First-principles data

hydrogen interstitial (H_i) in amorphous In-Ge oxide with In:Ge = 5:1, mean over O sites coordinated by 3 In and 1 Ge by r²SCAN (remark: a learned potential made the glass; not checked against measurements) -> energy relative to the average O site (charge +1) 0.28 eV